Simulation summary

YSc2CBi [P2/m, no. 10]
functional: vdW-DF3-opt1
density of states within about 0.4 eV of the Fermi level: 0.785 states/eV per atom

kotulskite (palladium monotelluride), Ir at the Pd position (Ir(Pd)), substituted fraction x = 1/16
functional: AM05
density of states within about 0.4 eV of the Fermi level: 0.532 states/eV per atom